crystal; system; theory; remark; result
Sn-doped orthorhombic Pbcn ZrO2 with 25% of cation sites doped; unstressed, disorder represented by a single Zr24Sn8O64 quasirandom cell; r2SCAN+rVV10; -; unit-cell volume per cation site 36.51 Å3
vacancy-compensated Gd-doped Hf0.5Zr0.5O2 (monoclinic, P21/c) with 12.5% Gd on cation sites and 3.12% vacancies on O sites; +2% biaxial strain relative to the polar phase's (111) plane, lowest-energy orientation for this phase, one Hf14Zr14Gd4O62 SQS cell; r2SCAN+rVV10; -; "unit-cell volume per cation site 34.54 Å3; σ_in-plane, mean (+ tensile, − compressive) -1.9 GPa"
wurtzite ZnO with Li on 8.33% of the cation sites and Ga on 8.33% of the cation sites; stress-free, one quasi-random Zn40Li4Ga4O48 cell; r2SCAN+rVV10; -; "unit-cell volume per cation site 23.12 Å3; c/a 1.604; mean dimensionless internal parameter, u 0.3821"
silicon-doped Hf0.5Zr0.5O2 in the polar Pca2_1 phase, Si on 3.12% of cation sites; unstressed, disorder represented by a single Zr16Hf15SiO64 quasirandom cell; r2SCAN+rVV10; -; "unit-cell volume per cation site 33.31 Å3; average anion off-centering along the polar direction, relative to the fluorite sites 0.275 Å"
yttrium-doped ZrO2 in the polar Pca2_1 phase, Y on 6.25% of cation sites with compensating V_O on 1.56% of O sites; -2% biaxial strain relative to the polar phase's (001) plane, lowest-energy orientation for this phase, one Zr30Y2O63 SQS cell; r2SCAN+rVV10; -; "unit-cell volume per cation site 34.14 Å3; σ_in-plane, mean (+ tensile, − compressive) -1.3 GPa"
wurtzite GaN doped with 4.17% Lu on the cation sites; fully relaxed, one Ga46Lu2N48 SQS, uniform switching through the layered hexagonal (P6_3/mmc) structure; r2SCAN+rVV10; -; "volume per cation at the transition state 22.51 Å3; ratio of lattice constants c/a at the transition state 1.411; calculated band-gap energy (at the transition state) 1.8 eV"
Hf-doped zinc-blende AlN (6.25% of cation sites) with 2.08% compensating cation vacancies; unstressed, disorder represented by a single Al44Hf3N48 quasirandom cell; r2SCAN+rVV10; -; unit-cell volume per cation site 21.36 Å3
HfO2 in the tetragonal P42/nmc phase with 3.12% carbon substitution on the cation sublattice; unstressed, disorder represented by a single Hf31CO64 quasirandom cell; r2SCAN+rVV10; the tetragonal cell is distorted, and is tetragonal only on average; unit-cell volume per cation site 33.24 Å3
Nb-doped polar orthorhombic (Pca2_1) Hf0.5Zr0.5O2 with Nb on 12.5% of the cation sites and compensating vacancies on 3.12% of the cation sites; unstressed, disorder represented by a single Zr14Hf13Nb4O64 quasirandom cell; r2SCAN+rVV10; -; "unit-cell volume per cation site 33.23 Å3; average anion off-centering along the polar direction, relative to the fluorite sites 0.297 Å"
monoclinic (P21/c) Hf0.5Zr0.5O2 with Sc on 6.25% of the cation sites and compensating vacancies on 1.56% of the O sites; clamped to the polar phase's (111) plane at +3% biaxial strain, in its own lowest orientation, one quasi-random Hf15Zr15Sc2O63 cell; r2SCAN+rVV10; -; "unit-cell volume per cation site 33.98 Å3; σ_in-plane, mean (+ tensile, − compressive) 0.4 GPa"
strontium-doped Hf0.5Zr0.5O2 in the polar Pca2_1 phase, Sr on 3.12% of cation sites with compensating V_O on 1.56% of O sites; (111) film, -1% biaxial strain, one Zr16Hf15SrO63 SQS; r2SCAN+rVV10; -; "unit-cell volume per cation site 33.38 Å3; average anion off-centering along the polar direction, relative to the fluorite sites 0.288 Å; σ_in-plane, mean (+ tensile, − compressive) -3.8 GPa"
tetragonal (P42/nmc) HfO2 with Eu on 6.25% of the cation sites and compensating vacancies on 1.56% of the O sites; stress-free, one quasi-random Hf30Eu2O63 cell; r2SCAN+rVV10; the tetragonal cell is distorted, and is tetragonal only on average; unit-cell volume per cation site 33.40 Å3